DFT results

| formula | symmetry | case | method | remark | result |
|---|---|---|---|---|---|
| AlRuHf4C2 | P-6m2 | - | PBEsol+DMFT | - | maximum long-time d-shell magnetic moment in the paramagnetic phase 0.145 μ_B; largest instantaneous d-shell magnetic moment 1.490 μ_B; mass enhancement m*/m 1.089 |
| Ti3Zn | I4/mmm | - | MS-PBEl | - | average DOS within approximately ±0.2 eV of the Fermi level 0.990 states/eV per atom; average Fermi velocity 2.129 10⁵ m/s |
| Sc2Se3 | Fddd | -1.5% uniaxial strain along [001] | DFT-PBEsol | doubtful: the gap is so narrow that the bands may be inverted | m_h* (harmonic average over directions) 0.271 mₑ |
| Mg2ZrGeO6 | R3 | - | rigid-ion Morse (force field) | - | stiffness matrix element C44 113.5 GPa; Voigt-Reuss-Hill Poisson ratio ν_VRH 0.284; polycrystalline longitudinal sound velocity 8.530 km/s; isotropic aggregate V_S 4.683 km/s; elastic Debye temperature θ_D 706.6 K |
| TaCo | Pm-3m | - | r2SCAN+SOC | not the ground state | average DOS within approximately ±0.2 eV of the Fermi level 0.301 states/eV per atom; highest spin magnetic moment among all atomic sites 1.669 μ_B; maximum on-site orbital magnetic moment (absolute value) 0.096 μ_B |
| Ga2Al4P3As3 | P3m1 | - | DFT-PBEsol | - | calculated lowest direct band-gap energy E_dir 1.250 eV |
| PtSn2S6 | - | 2D slab | HSEsol | - | electron affinity (EA) 4.7 eV |
| SnPbSb2O8 | C2/m | - | DFT-r2SCAN | - | m_h* (harmonic average over directions) 1.102 mₑ |